Simulation summary

Calculations on a surface Rh atom (bonded to 9 Rh, and to O of the adsorbate; 0.1 Å above the adsorbate-free surface's top heavy atom; one of 3 alike) beside intact adsorbed O3 on clean Rh(111) (adsorption density 1.01 nm⁻²) with r²SCAN+rVV10 (remark: at best metastable, as a reacted form is lower) yield a shortest bond length Rh-Rh of 2.66 Å, a longest bond length Rh-Rh of 2.76 Å and a bond length Rh-O (to the adsorbate) of 1.97 Å.